Simulation summary

Compound	System	Theory	Remark	Result
clean TiN(100) surface	O atom (bonded to H and C, and to Ti of the surface; donating an H bond to O) of intact adsorbed hexafluoroacetylacetone (enol), coverage = 0.86/nm2	RPBE ΔSCF on r2SCAN+rVV10 geometries	its lab check passed, but had no case like this; at best metastable, as a reacted form is lower	O 1s BE (vs. E_F, one-point calibration to experiment) 533.35 eV
H2 adsorbed on Ru(0001) precovered with 1.9 acac per nm²	1.59 nm² cell, acac: acetylacetonate	rev-vdW-DF2	this method missed its lab check on clean surfaces; an adsorbed state may be short-lived; it may split as it lands; the clean surface's cell may differ in width	change in adsorption energy relative to the clean surface (positive = weaker binding) 0.08 eV
m-Hf0.5Zr0.5O2 (111) slab in vacuum (P21/c, 4 cation layers)	Hf planes alternating with Zr planes, no capping or adsorbates	LDA on r2SCAN+rVV10 geometries	not checked against measurements	E_surf (mean of both faces) 1.6 J/m²; total energy relative to the bulk m-phase (P21/c) 606.2 meV per cation; vacuum-level difference ΔE_vac between the two sides (absolute value) 0.01 eV
sinoite (Si2N2O)	point defect Cr_Si, most stable geometry for each charge state	r2SCAN	not checked against measurements	relaxation volume in charge state 0 5.4 Å³
hydroxylated wurtzite ZnO(0001) with 5.6×10¹⁴ cm⁻² bridging OH groups	reaction O-H* + O-GaMe2* → (O)2GaMe* + CH4 (later ligand exchange; following O-H* + GaMe3 → O-GaMe2* + CH4; the grafted Ga is bonded to one O and one OH of the surface), 1.08 nm² slab cell	r2SCAN+rVV10	may be largely strain; the polar slab has an unscreened field	ZPE contribution to the reaction energy, taken to the separated products -0.05 eV
AlSb	point defect Si_Al	HSE06	spin-orbit coupling matters here, and is left out; a charge may not be stable; this method missed its lab check	donor level (+/0) above E_v 1.42 eV; donor level (+/0) below E_c 0.33 eV; acceptor level (0/−) above E_v 1.54 eV; acceptor level (0/−) below E_c 0.21 eV
Ir(CH2CHCCH2)Cp adsorbed on Ir(111)	-	optB88-vdW//rev-vdW-DF2	the same calculation in rev-vdW-DF2 missed its lab check	E_form (ref. Ir(s), CH4(g), H2(g)) 7.78 eV
the gas-phase dissociative ionization e⁻ + GaBr2 → GaBr + Br⁺ + 2 e⁻	-	PBE0-D3(BJ)//ωB97X-D3(BJ)	not checked against measurements	0 K thermochemical threshold energy 13.41 eV